Compound  System  Method  I-H distance (bond that the reaction breaks) [Å]  I-H Mayer bond order (bond that the reaction breaks)  Ni-I distance (bond that the reaction forms) [Å]  Ni-I Mayer bond order (bond that the reaction forms)  Ni-H distance (bond that the reaction forms) [Å]  Ni-H Mayer bond order (bond that the reaction forms)
intermediate in the gas-phase formation of NiHI(PF₃)₃ from Ni(PF₃)₃ and HI via oxidative addition  singlet, with both the old and the new bonds  ωB97X-D3(BJ)  1.89  0.44  2.54  0.69  1.53  0.45
transition structure for NiHI(CO)₃ formation from Ni(CO)₃ and HI by gas-phase oxidative addition  singlet path, step 2 of 2  ωB97X-D3(BJ)  3.40  0.00  2.59  0.68  1.45  0.76